crystal & method & remark & result \\
\hline
cubic ZnSe(110) with a tetragonal Cr5B3(101) overlayer & r2SCAN+rVV10 with HSE06 band edges & this method failed a lab check: a barrier's change between two metals on one substrate & electron barrier 0.294 eV; hole barrier 2.05 eV \\
Fm-3m RbCl(110) on R-3 CaPtF6(01-12) & r2SCAN+rVV10 with HSE06 band edges & - & valence offset (film less substrate) 1.17 eV; conduction offset (film less substrate) 2.81 eV \\